{"formula": "ordered PbS0.5Se0.5", "sg": "No. 129", "case": "sheared by +1.5% between the [100] and [001] axes", "xc": "DFT (LDA)", "strain-induced change in total energy [meV atom⁻¹]": 0.248, "τ [GPa]": 0.212}
{"formula": "Zr3In2Ga3", "sg": "No. 187", "xc": "DFT (LDA)", "E_form [eV/atom]": -0.35}